According to DFT-r2SCAN, HfO₆SbSc in P312 has a net magnetization of 0.00 μ_B/atom.